First-principles data

| crystal | space group | theory | ΔE$_f$ [eV/atom] |
|---|---|---|---|
| Ba2Br5 | Ibam | r²SCAN+SOC | -2.26 |
| K3NbSe4 | I-43m | r²SCAN-L | -1.25 |
| Ba2AlBiO6 | Fm-3m | r²SCAN+D3(BJ) | -2.51 |
| CaRu2S6 | P-31m | MACE-MPA-0 (machine-learned potential) | -0.54 |
| tetragonal calcium cadmium germanide (CaCdGe) | P4/nmm | PET-OMat-S (machine-learned potential) | -0.44 |
| monoclinic ordered Sn$_{0.25}$Ge$_{0.75}$S$_2$ | C2 | DFT (PBEsol) | -0.34 |
| tetragonal magnesium cadmium tin arsenide (MgCdSn$_2$As$_4$) | I$\bar{4}$ | SevenNet-l3i5 (machine-learned potential) | -0.23 |
| rhombohedral Pb$_3$HgSe$_3$Te | R3m | DFT (LDA) | -0.29 |